First-principles data

calcium titanate (CaTiO3) (#148), (10-11) surface, slab thickness = 17.4 Å by HSE06 => theoretical minimum direct band gap 5.038 eV; vs experimental value: bulk CaTiO3 (orthorhombic perovskite, Pnma): smallest direct gap 3.5 eV (Gamma-Gamma, approximate)